First-principles data

## ordered Sc0.25Al0.75N (space group Pm-3m, no. 221)
PET-MAD-S 1.6 (machine-learned potential) results
remark: without LO-TO splitting
highest optical phonon frequency at Γ: 722 cm^-1

## LaYV2O6 (space group Pmn21)
DFT-PBEsol results
DOS near EF (about ±0.4 eV): 0.483 states/eV per atom
spin polarization ratio near the Fermi energy: 94.11 %
maximum local spin moment: 1.747 μB